[PET-OMat-S (machine-learned potential)] tetragonal Pt5TiP in P4/mmm, #123: lowest Γ-point phonon frequency excluding acoustic modes (imaginary reported as negative) = 72.83 cm-1
[r2SCAN meta-GGA] trigonal Cu2YLaO4 in P-3m1, #164, 1 + 1 superlattice: volume = 16.7 Å3/atom
[SevenNet-0 (machine-learned potential)] orthorhombic YLa2C3O9F3 in Amm2, #38: volume = 12.2 Å3/atom
[PET-MAD-S 1.6 (machine-learned potential)] monoclinic NbTl2FrSe3S in Cm, #8: volume = 34.5 Å3/atom
[r2SCAN meta-GGA] MgMoRh2 in P4/mmm: electronic density of states near the Fermi level (within about 0.2 eV) = 0.669 states/eV per atom, Drude plasma energy ħω_p averaged over directions = 6.425 eV, Drude ħω_p (ab-plane component) = 6.279 eV, bare c-axis plasma frequency ωp,c = 6.708 eV, ρ0λ averaged over transport directions = 7.469 10⁻¹⁶ Ω m², (ρλ)_ab = 7.767 10⁻¹⁶ Ω m²
[mBEEF] Y3PdMg2 in P4/mmm: calculated energy band gap = 0.00 eV
[HSE12s] BaLaRu2Ge2 in P4mm: volume = 25.1 Å3/atom
[GAM] hexagonal ZnPtNb in P-6m2, #187: electronic density of states near the Fermi level (within about 0.2 eV) = 0.479 states/eV per atom, mean Fermi speed = 5.050 10⁵ m/s, Drude plasma energy ħω_p averaged over directions = 4.934 eV, Drude ħω_p (ab-plane component) = 3.740 eV, bare c-axis plasma frequency ωp,c = 6.712 eV, ρ0λ averaged over transport directions = 11.71 10⁻¹⁶ Ω m²
[DFT (PBEsol)] monoclinic Bi2Pd8PtNi in C2/m, #12, at 6 GPa (remark: without LO-TO splitting): top zone-centre optical mode = 220 cm-1
[HSE06 hybrid DFT] orthorhombic Hg2Mn2MgTe5 in Imm2, #44 (remark: not the ground state): volume = 34.0 Å3/atom
[MACE-MPA-0 (machine-learned potential)] Ir3PtRh4 in R-3m: volume = 14.4 Å3/atom
[vdW-DF2] monoclinic In4BAs2PSb2 in Cm, #8, -2.4% biaxial strain in the (001) plane: volume = 29.2 Å3/atom